Calculated properties

formula	space group	method	bulk modulus [GPa]
rhombohedral HfInSc₃N₅	No. 160	DFT-r2SCAN	220